Computed values

YAlO3 (Pm-3m), on the lattice of LaAlO3; PBE; ⟨d_NN⟩ 2.063 Å; average Y-site bond length (12 nearest neighbors) 2.695 Å
Ti3SrBa2O9 (P-3m1), -2% uniaxial strain along [11-20]; rigid-ion Morse (force field); strain energy per atom 3.938 meV atom⁻¹; axial stress under uniaxial loading (tensile positive) -5.106 GPa
Fe2Ni3 (R-3m), +1.5% biaxial strain in the (0001) plane; PBEsol; unit-cell parameter a 2.504 Å; length of lattice vector c 30.23 Å; calculated density 8.736 g/cc; ⟨d_NN⟩ 2.455 Å; min. Ni–1NN distance 2.451 Å; largest Ni–ligand distance in the first coordination shell 2.504 Å
rock-salt titanium nitride, +1.5% uniaxial strain along [111]; PBE; DOS near E_F (about ±0.2 eV) 0.431 states/eV per atom; average v_F 6.904 10⁵ m/s; strain energy per atom 2.563 meV atom⁻¹; axial stress under uniaxial loading (tensile positive) 5.932 GPa